According to r²SCAN, tin interstitial in amorphous Ni50Ta50 (starting positions at the largest voids, after relaxation, mean over sites) (remark: not checked against measurements; a learned potential made the glass; some hops end in hardly any well) has a solution energy at the easiest hop's saddle (against bulk Sn) of 2.44 eV.